DFT results

At the DD-PBE0 level, O_i in a-InGaZnO4 (quench rate 3 K/ps) (Fermi level at the conduction band edge, relative to ½O2) (remark: a learned potential made the glass; not checked against measurements, and a related check on crystals missed) shows a root-mean-square deviation of the formation energy from its site average, charge -2 of 0.34 eV. According to ωB97M-V/SMD//B3LYP-D4, the Si-Si cleavage reaction between F⁻(aq) and the Si(SiH3)F2-SiH3 cluster model of silicon (1 M etchant, no further explicit water, associative path) (remark: this method missed its lab check; the change with temperature is unreliable; rough, as its top isn't a saddle; with so few waters the barrier may be far off) has a Gibbs free energy barrier at 80 °C (largest rise from the reactants or any preceding minimum) of 65.2 kJ mol⁻¹ and a decadic logarithm of the Eyring–Polanyi rate per bond in s⁻¹ at 80 °C with etchant at 1 mol dm⁻³ of 3.2. According to ωB97M-V//ωB97X-D3(BJ), the precursor complex for gas-phase protolysis, Sn(N(CH3)2)4 + N2H4 → Sn(N(CH3)2)3(NH2NH) + HN(CH3)2 (spin singlet) (remark: not checked against measurements) has an enthalpy minus the summed enthalpies of the isolated reactants, all at 298 K of -29.8 kJ mol⁻¹. According to r2SCAN+rVV10, a complex of substitutional Ga_B and a neighboring H adatom in an isolated h-BN monolayer (remark: depends on the cell's size; not checked against measurements) has a pairing energy for neutral defects (positive = bound) of 1.93 eV. At the rev-vdW-DF2 level, the reaction HF* + O* → OH* + F* on Al/Cu-terminated θ-CuAl2(101) shows a stretched F-H bond length in the TS geometry (bond breaking) of 1.03 Å, a dTS(H-O), forming bond of 1.48 Å, a TS imaginary mode frequency with a frozen slab (absolute value) of 73 cm⁻¹, a total net Bader charge of the adsorbed species in the TS geometry of -1.86 e and a zero-point vibrational energy correction to the forward reaction barrier of 0.01 eV. At the DD-r2SCAN level, Bi on Si's site next to C on Si's site in diamond cubic Si (space group Fd-3m) (net spin 1 μB at charge 0 and 0 μB at charge -1) (remark: from an extrapolated curve; such barriers missed their lab check, and real ones can be far lower) shows a classical activation energy for electron capture at charge 0, from the CC diagram of 0.00 eV and a classical hole trapping barrier from configuration-coordinate potential energy curves, defect charge -1 before capture of 1.51 eV. According to r2SCAN, an O atom (bonded to 3 Ga; to 2 Ga and 1 Zn without the defect; 2.64 Å from the defect) at an O vacancy holding one H (charge -1; as H on metal; the missing O was bonded to 3 Ga and 1 Zn; nearest metals Ga at 1.6 Å, Ga at 1.7 Å, Ga at 2.3 Å, Zn at 2.6 Å and Ga at 3.4 Å) in amorphous GaZnO_x (Ga/Zn = 5/1) (remark: such values missed their lab check; a learned potential made the glass; metals trap two of the electrons) has an electric quadrupole coupling constant C_Q of the O-17 nucleus of 5.49 MHz and an EFG asymmetry parameter η of 0.33. At the HSE06 level, a Ti_{Ga}-Ge_{Ga} pair in beta-gallium oxide (charge +1, spin 1/2, on the Ga site with 4 O at a mean 1.84 Å and the Ga site with 6 O at a mean 2.00 Å, about C1 symmetry, nucleus: Ti with 6 O at 1.96 to 2.13 Å, part of the defect and with the most spin) shows an atomic spin population (Voronoi partitioning) of 0.903 electrons, a net s-electron spin within the atom's projector augmented-wave sphere of 0.006 electrons, a site-projected net spin of p character (PAW sphere) of 0.007 electrons and a d-projected spin magnetization within the atom's PAW sphere of 0.874 electrons. According to HSE06 on r2SCAN geometries, an H atom (neighbours Ga at 1.58 Å (which has 4 O); nearest O at 2.54 and 2.54 Å) at an O vacancy holding two H (charge 0; as two H on metals; the missing O was bonded to 2 In and 1 Ga; nearest metals Ga at 1.9 Å, Ga at 2.7 Å, In at 2.9 Å, Ga at 3.2 Å and In at 3.3 Å) in amorphous InGaO_x (In/Ga = 1/2) (remark: such values missed their lab check, which had only other elements; a learned potential made the glass) has a ²H quadrupolar coupling constant (C_Q) of 0.081 MHz and an EFG asymmetry parameter η of 0.02. According to LAK on r2SCAN geometries, a Zn atom (bonded to 3 O and 1 H; to 4 O without the defect; 2.15 Å from the defect) at an O vacancy holding one H (charge -1; as H on metal; the missing O was bonded to 1 Ga and 3 Zn; nearest metals Zn at 1.6 Å, Zn at 2.2 Å, Zn at 2.2 Å, Ga at 2.3 Å and Zn at 3.3 Å) in amorphous GaZnO_x (Ga/Zn = 1/5) (remark: such values missed their lab check; a learned potential made the glass; it may ionize in a larger cell; metals trap two of the electrons, and in HSE06 such forms are almost never as stable as charge +1) has an electric quadrupole interaction constant C_Q(⁶⁷Zn) of 45.8 MHz. According to PBE0-D3(BJ)/SMD//B3LYP-D4, GeH2(SiH3)–SiH3 + H2O (aqueous Ge–Si cleavage, SiGe cluster model) (pure water, 6 explicit water molecules added, direct reaction, no adduct formed) (remark: this method missed its lab check; the change with temperature is unreliable; rough, as its top isn't a saddle; ωB97M-V's barriers for Ge and SiGe are far above those from measured etch rates) has a log10 of the Eyring rate constant per bond (s⁻¹) in pure water at 80 °C of -16.2 and a log10 of the Eyring rate constant per bond (s⁻¹) in pure water at 160 °C of -12.4. At the HSE06-D3(BJ)//r2SCAN+rVV10 level, the ligand transfer F* + CH3COOH → CH3COO* + HF, which hands CH3COO to a top Li atom (originally bonded to 5 F) on LiF (100) surface (A = 1.18 nm² per surface cell) (remark: not checked against measurements; the ligand ends on another atom) shows a ΔE (separated reactants → separated products) of 0.44 eV. According to transition-state theory with Eckart tunneling on PW6B95-D3(BJ)//ωB97X-D3(BJ), the gas-phase protolysis AlH(CH3)(NH2) + NH3 → AlH(NH2)2 + CH4 (remark: the same calculation in ωB97M-V missed its lab check on rates) has a decadic logarithm of the reaction rate constant in cm³ per molecule per second at 100 °C in the high-pressure limit of -18.4, a decadic logarithm of the reaction rate constant in cm³ per molecule per second at 200 °C in the high-pressure limit of -17.3, a decadic logarithm of the reaction rate constant in cm³ per molecule per second at 300 °C in the high-pressure limit of -16.6 and a decadic logarithm of the reaction rate constant in cm³ per molecule per second at 400 °C in the high-pressure limit of -16.0. At the PBEsol on HSE06 geometries level, Co_{Al} in aluminum nitride (charge -1, spin 3/2, about C3v symmetry, nucleus: Co with 4 N at 2.02 to 2.03 Å, part of the defect and with the most spin) shows an atomic spin population (Voronoi partitioning) of 2.387 electrons. According to RPBE at r2SCAN's lattice, a v_{Si}-B_{Ge} pair in zinc blende Si0.5Ge0.5 (ordered alloy, q = -1, C3v) (remark: the ground state's spin is unsure; another spin is lower in r2SCAN) has a B–Si separation averaged over 3 neighbours of the defect's boron atom (64-site supercell, single-k-point sampling) of 2.026 Å. According to r2SCAN, Ta substituted for Si at the (113) twin boundary in TiSi2 (C54 structure) (2.79 at./nm² of solute, a < b < c) has a smallest distance between an tantalum atom and any silicon atom of 2.69 Å, a smallest distance between an tantalum atom and any titanium atom of 2.80 Å, a Q_Bader of solute Ta of 0.59 e and a segregation-induced normal expansion of the grain boundary, relative to the undecorated boundary of 0.15 Å.